1. reduced-density amorphous InGaZnO4 (ρ = 5.24 g cm⁻³), Ga atom (bonded to 4 O; 3.67 Å from the defect) at an O vacancy holding one H (charge -1; as H on metal; the missing O was bonded to 1 Ga and 2 Zn; nearest metals Zn at 1.3 Å, Zn at 1.6 Å, Ga at 1.7 Å, In at 3.1 Å and Zn at 3.5 Å): r2SCAN (remark: such values missed their lab check; a learned potential made the glass; metals trap two of the electrons, and in HSE06 such forms are almost never as stable as charge +1; the sign means little, as η is near 1) quadrupole coupling C_Q of ⁷¹Ga 14.0 MHz, field-gradient asymmetry η 0.91